DFT results

Q: What does HSE06 give for a 2D sheet of ZrTiSn$_2$S$_8$ (remark: doubtful: it includes the strain energy of another functional's geometry)?
A: The mixing enthalpy ΔH$_{mix}$ with respect to TiSnS$_4$ and ZrSnS$_4$ in the same 2D structure is 3.762 meV atom⁻¹.